{"formula": "beta-Ga2O3 (010) (clean surface)", "case": "surface Ga atom (bonded to 3 O, and to Mo of the adsorbate; level with the adsorbate-free surface's top heavy atom) beside intact adsorbed Mo(CO)6, surface coverage 0.73 nm⁻²", "xc": "PBEsol ΔSCF on r2SCAN+rVV10 geometries", "remark": "its lab check passed, but had no case like this; the surface is metastable, as it has a lower form; its calibration, in a metal, may not carry over", "core-level Ga 2p3/2 binding energy (from the vacuum level of the adsorbate-free surface, calibrated to one measured line) [eV]": 1123.67}